First-principles data

GGA-PBEsol predicts that the (101) surface plane of silver(II) oxide (AgO) in P42/mmc (d_slab = 5.6 Å) has a nearest-neighbor distance averaged over all atoms of 2.036 Å, a slab thickness between the outermost nuclei of 3.872 Å and a shortest interatomic contact of 2.025 Å.